Simulation summary

- HF-mediated Si–Ge bond scission in the SiGe model cluster SiH2(OH)-GeH3 in water, plus 3 explicit H2O, etchant conc. 1 M, proceeding associatively: DLPNO-CCSD(T)/CBS//B3LYP-D4 plus ωB97M-V/SMD solvation (remark: this method missed its lab check; in ωB97M-V/SMD it lies below a neighboring minimum, so is no barrier from that side) Gibbs energy of the first transition state relative to the separated reactants (Si-F forms and 2 H transfers, 25 °C) 69.4 kJ/mol, Gibbs energy of the third transition state relative to the separated reactants (2 H transfers, 25 °C) 54.8 kJ/mol
- Si0.5Ge0.5(100)-(2×1), with one H on each dimer atom, etch step (*Ge)2Ge(OH)2 + H2O(g) + H2O(g) → (*Ge)Ge(OH)3 + *GeH + H2O(g) (H2O breaking the Ge-Ge back bond, with a second H2O as the proton's relay; once the site has reacted with 1 H2O), 1.22 nm² surface cell: ωB97M-V//r2SCAN+rVV10 with a CCSD(T) cluster correction (remark: not checked against measurements; one random arrangement of the alloy) co-adsorption energy of both molecules before reaction (negative if bound) -1.01 eV, reaction energy (from the separated reactants to the separated products) 0.33 eV, reaction energy (from the separated reactants to the adsorbed products, before desorption) -0.16 eV, desorption energy of the gaseous product 0.49 eV
- β-Si3N4(0001) (NH2: 6.0 nm⁻², NH: 6.0 nm⁻²), etch step (*N)2ZrF2 + HF(g) + H2O(g) → (*N)ZrF3 + *NH + H2O(g) (HF breaking the Zr-N back bond, with H2O as the proton's relay; once the site has reacted with 1 HF; Zr in place of the reacting Si atom; the site also has a dative bond to *NH; the site also has a dative bond to *NH2), 1.50 nm² surface cell: HSE06-D3(BJ)//r2SCAN+rVV10 (remark: not checked against measurements) co-adsorption energy of both molecules before reaction (negative if bound) -1.16 eV
- amorphous Ga-Zn oxide (Ga:Zn = 1:2), O atom (bonded to 2 Ga and 1 Zn; 2.52 Å from the defect) at interstitial H (charge +1; as a hydroxyl; nearest metals Ga at 2.4 Å, Zn at 2.5 Å, Zn at 2.6 Å, Ga at 2.8 Å and Zn at 3.1 Å): LAK on r2SCAN geometries (remark: such values missed their lab check; a learned potential made the glass) quadrupole coupling C_Q of ¹⁷O -4.22 MHz
- CuScSi [Pnma], after r2SCAN structural relaxation, unit cell with b < a < c: LAK ballistic conductance per area (across the (001) plane) 0.232 ×10¹⁵ S/m², ballistic conductance per area (across the (100) plane) 0.147 ×10¹⁵ S/m², ballistic conductance per area (across the (010) plane) 0.234 ×10¹⁵ S/m², ballistic conductance per area (across the (110) plane) 0.217 ×10¹⁵ S/m², ballistic conductance per area (across the (101) plane) 0.198 ×10¹⁵ S/m², ballistic conductance per area (across the (011) plane) 0.229 ×10¹⁵ S/m²
- amorphous In-Ga-Zn oxide (In:Ga:Zn = 4:1:1), O atom (bonded to 2 In and 1 Ga; to 2 In, 1 Ga and 1 Zn without the defect; 2.81 Å from the defect) at an O vacancy holding two H (charge +2; as one H on metal and a hydroxyl; the missing O was bonded to 2 In, 1 Ga and 1 Zn; nearest metals In at 1.6 Å, Ga at 2.4 Å, In at 2.5 Å, Zn at 2.8 Å and In at 3.7 Å): LAK on r2SCAN geometries (remark: such values missed their lab check; a learned potential made the glass) quadrupole coupling C_Q of ¹⁷O 4.47 MHz
- amorphous In-Ga-Zn-O (In:Ga:Zn = 4:2:3), Ga atom (bonded to 5 O at 1.86 to 2.14 Å), quenched, defect-free, sample ID 3: LAK on r2SCAN geometries (remark: such values missed their lab check; a learned potential made the glass) quadrupole coupling C_Q of ⁷¹Ga -18.3 MHz
- Si3Ge (P-4m2) with Al on 6.25% of the Ge sites (7.5×10²⁰ cm⁻³), ordered alloy, periodic array of neutral dopants, at the undoped r2SCAN lattice, no spin-orbit coupling: HSE06 on r2SCAN geometries (remark: not checked against measurements) shift of the valence band edge on doping (aligned at the host's cores) 0.141 eV, spectral weight kept by the valence band edge 97 %, share of the valence band edge on Al 2.3 %, shift of the conduction band edge on doping (aligned at the host's cores) 0.075 eV, spectral weight kept by the conduction band edge 96 %, share of the conduction band edge on Al 1.4 %
- gas-phase reaction HfCp2Cl2 → HfCpCl2 + Cp: PBE0-D3(BJ) (remark: not checked against measurements) reaction enthalpy at 298 K 374.1 kJ/mol, reaction entropy at 298 K and 1 bar 221 J/(mol K)
- gas-phase reaction AlH2(iPr-amd) → AlH(CH3CH(CH3)NC(CH2)NCH(CH3)CH3) + H2, iPr-amd: N,N'-diisopropylacetamidinate: rev-vdW-DF2//PBE0-D3(BJ) (remark: the same calculation in ωB97M-V missed its lab check on main-group barriers) activation enthalpy at 298 K (one step) 185.6 kJ/mol
- initially clean m-HfO2(-111) with an adsorbed HF density of 3.1 × 10¹⁴ cm⁻², 1.31 nm² surface cell: r2SCAN+rVV10 (remark: a rebuilt layer, which a real surface needn't reach) shift of the vacuum level from the unmodified surface (against the potential deep in the slab) 0.37 eV
- amorphous InGaZnO4 of low density (5.53 g/cm³), In atom (bonded to 4 O; 2.79 Å from the defect) at an O vacancy (charge +2; the missing O was bonded to 2 In, 1 Ga and 1 Zn; nearest metals Ga at 2.0 Å, Zn at 2.0 Å, In at 2.2 Å, In at 2.7 Å and In at 2.8 Å): LAK on r2SCAN geometries (remark: such values missed their lab check, which had only other elements; a learned potential made the glass) quadrupole coupling C_Q of ¹¹⁵In 236 MHz
- dissociation of adsorbed BHF into adsorbed BF and H on Mo(321): r2SCAN+rVV10//rev-vdW-DF2 (remark: not checked against measurements) reaction energy (each species adsorbed separately) -0.39 eV
- gaseous SbHCl2, name: dichlorohydridoantimony: ωB97M-V without VV10//ωB97X-D3(BJ) (remark: not checked against measurements) mean static electronic polarizability 10.4 Å³
- a-SiO2 slab with 4.1 surface OH per nm², reaction [C5H9O2]* + HfCp(NMe2)3 → NMe2* + [C5H9O2]Hf(C5H5)(NMe2)2 (HfCp(NMe2)3 = (cyclopentadienyl)tris(dimethylamido)hafnium) at a full inhibitor layer of pivalic acid (bound by tBuCOOH + OH* → C5H9O2* + H2O; 2.8 per nm²), 1.45 nm² supercell: rev-vdW-DF2//r2SCAN+rVV10 (remark: not checked against measurements; a spectator ligand has slipped on or left its metal; one patch of a glass that a learned potential made; the slab has a lower form) transition-state energy (relative to the separated reactants) 1.57 eV, activation barrier (from the adsorbed state) 2.40 eV
- non-crystalline Ga2O3, Ga atom (neighbours O at 1.86, 1.93, 1.95, 1.96 and 2.00 Å; nearest metal Ga at 2.81 Å; 2.33 Å from the defect) at interstitial H (charge +1; as a hydroxyl; nearest metals Ga at 2.3 Å, Ga at 2.3 Å, Ga at 2.8 Å, Ga at 2.8 Å and Ga at 3.2 Å): HSE06 ΔSCF on r2SCAN geometries (remark: not checked against measurements; a learned potential made the glass; without the cell's charged background, about 0.2 eV higher per unit of positive charge) core-level Ga 2p binding-energy shift (relative to its element's mean in the defect-free film) 0.58 eV
- elementary step CH3CH2CH2* + * → CH3CHCH2* + H* on θ-CuAl2(001) with Al termination: harmonic transition-state theory on RPBE//rev-vdW-DF2 log10 of the forward rate constant in s⁻¹ (200 °C) 1.4, log10 of the forward rate constant in s⁻¹ (300 °C) 3.4, log10 of the forward rate constant in s⁻¹ (400 °C) 4.8, log10 of the backward rate constant in s⁻¹ (300 °C, per site at unit coverages) 6.6
- elementary step SiI* + H* → HI* + Si* on NiSi2(111) with Si termination: rev-vdW-DF2 (remark: this method missed its lab check) activation barrier from the separately adsorbed reactants 0.98 eV
- gallium mononitride, Fe_{Ga}, charge -1, spin 2, about Cs symmetry, nucleus: Ga with 4 N at 1.90 to 1.96 Å, 3.18 Å from the atom with the most spin, mean of 2 alike: DD-PBE0 on HSE06 geometries (remark: the isotropic part lacks core polarization) isotropic ⁶⁹Ga hyperfine coupling a 4.31 MHz, axial ⁶⁹Ga hyperfine coupling b (A∥ = a + 2b) 0.49 MHz
- bare Cu(111) slab, Ta atom (bonded to 5 F, and to Cu of the surface) of intact adsorbed TaF5, surface concentration Γ = 1.14 nm⁻²: r2SCAN ΔSCF on r2SCAN+rVV10 geometries (remark: not checked against measurements; less sure for a transition metal in a compound) core-level Ta 4f7/2 binding-energy shift (relative to Ta bonded to 5 F in gaseous TaF5, after adding the adsorbate-free surface's work function) -4.28 eV, initial-state part of the Ta 4f7/2 shift (relative to Ta bonded to 5 F in gaseous TaF5, after adding the adsorbate-free surface's work function) -0.41 eV, final-state (screening) part of the Ta 4f7/2 shift (relative to Ta bonded to 5 F in gaseous TaF5, after adding the adsorbate-free surface's work function) -3.87 eV
- zirconium dodecaboride [Fm-3m], r2SCAN-relaxed structure: LAK mean Fermi velocity 11.9 ×10⁵ m/s
- the gas-phase dissociative electron attachment e⁻ + SiMe3Et → SiMe2Et⁻ + CH3: ωB97M-V//ωB97X-D3(BJ) (remark: not checked against measurements) thermochemical threshold energy at 0 K 3.05 eV
- anatase titanium(IV) oxide, Fe_{Ti}, charge 0, spin 2, about D2d symmetry, nucleus: O with 3 Ti at 1.93 to 1.98 Å, 3.85 Å from the atom with the most spin, mean of 8 alike: PBEsol on HSE06 geometries isotropic ¹⁷O hyperfine coupling a -0.18 MHz, axial ¹⁷O hyperfine coupling b (A∥ = a + 2b) -0.30 MHz, quadrupole coupling eQVzz/h of ¹⁷O -0.92 MHz, net spin on the atom (in its Voronoi cell) 0.005 electrons
- layered hexagonal (held flat) AlN with B on 16.7% of the cation sites, with the dopants confined to every second basal plane, stress-free, Al40B8N48 cell: PBEsol (remark: not checked against measurements) energy relative to the wurtzite phase 280.2 meV per formula unit
- Cl adatom on Br-terminated Si(100)(2×1), both atoms of each dimer bearing one Br, at an adsorbate coverage of 0.85 per square nanometre: RPBE-D3//r2SCAN+rVV10 (remark: not checked against measurements) adsorption energy (negative if bound) -1.18 eV, adsorption energy (against half a free Cl2 molecule) 0.11 eV
- amorphous In-Ga-Zn oxide (In:Ga:Zn = 3:1:2), O atom (bonded to 3 In and 1 Zn; 2.94 Å from the defect) at interstitial H (charge +1; as a hydroxyl; nearest metals In at 2.4 Å, In at 2.6 Å, In at 2.8 Å, In at 2.9 Å and In at 3.4 Å): r2SCAN (remark: such values missed their lab check; a learned potential made the glass) quadrupole coupling C_Q of ¹⁷O -2.81 MHz, field-gradient asymmetry η 0.53
- Ga-Zn-O in the amorphous phase (Ga:Zn at. ratio 1:1), O atom (neighbours Ga at 1.94 Å (which has 5 O), Ga at 1.97 Å (4 O), Ga at 2.13 Å (5 O), Zn at 2.28 Å (4 O); 1.9 Å from the defect) at an O vacancy (charge +1; the missing O was bonded to 1 Ga and 3 Zn; nearest metals Zn at 1.9 Å, Zn at 2.0 Å, Zn at 2.1 Å, Ga at 2.1 Å and Ga at 3.2 Å): r2SCAN (remark: a learned potential made the glass; this form is never the stable one in HSE06) net s spin on the atom (in its PAW sphere) 0.009 electrons, net p spin on the atom (in its PAW sphere) 0.050 electrons
- the 180° domain wall on (31-40) in wurtzite CuI, an IDB* with a kink every 3½ cells, whose step moves those kinks, at -3% biaxial strain across the polar axis: r2SCAN+rVV10 (remark: not checked against measurements; a lower form on the path isn't counted) wall energy -19.2 mJ/m², barrier for the whole wall to move one step 48.7 mJ/m², field that removes the barrier for the whole wall to move at 0 K 48 MV/cm
- 5-atom Ni cluster on bare Ta-terminated θ-TaN(0001), prior to any reaction with the substrate: r2SCAN+rVV10 (remark: this method missed its lab check; the slab's magnetism may be an artefact) energy of the heaped or upright form less the flat-lying form 1.90 eV
- cobalt disilicide(5 5 3), structure: fluorite (C1), reconstruction: none, vicinal to: (111), terrace termination: full Si-Co-Si layer, edge termination: lowest in PBEsol energy at mid-range μ, least coordinated atom: Co (CN 6), composition: stoichiometric: PBEsol (remark: not checked against measurements) work function 5.04 eV
- FCC Ir (111) / C11b MoSi2 (110) heterostructure, bottom layer first, 3 lower to 1 upper surface cells, strain at most 2.2%, close-packed rows parallel: LAK + Landauer transport (remark: the same calculation in r2SCAN missed its lab check on sharp joins of pure metals; an idealized interface; sensitive to the cell, as the crystal has few channels) specific resistance 14.9 fΩ m², mean electron reflection probability (incident from the lower Ir) 97.4 %, mean electron reflection probability (incident from the upper MoSi2) 52.7 %, Landauer conductance per area 0.05025 ×10¹⁵ S/m²
- the reaction HCOOH* + F* → HCOO* + HF* on Ir(111): optB88-vdW//rev-vdW-DF2 (remark: not checked against measurements) reaction energy (each species adsorbed separately) -0.52 eV